r²SCAN, Reuss's bound at 300 K run on intermetallic Pa2Re3Al9 (Cmcm) finished: bulk modulus (Reuss bound) at room temperature calculated with r²SCAN = 140.8 GPa